First-principles data

Q: What does HSE06 with spin–orbit coupling give for electron carriers in β-cuprous thiocyanate [#186]?
A: The thermoelectric power at room temperature and a carrier density of 1e+18 cm⁻³ is -622 uV/K, the thermoelectric power at room temperature and a carrier density of 1e+19 cm⁻³ is -425 uV/K, the thermoelectric power at room temperature and a carrier density of 1e+20 cm⁻³ is -240 uV/K and the thermoelectric power at room temperature and a carrier density of 1e+21 cm⁻³ is -84 uV/K.